First-principles data

- CsBe₂F₅ (space group C2): r2SCAN meta-GGA E_above_hull 0.0 meV per atom, energy of cohesion 5.03 eV/atom, density ρ 3.27 g/cm3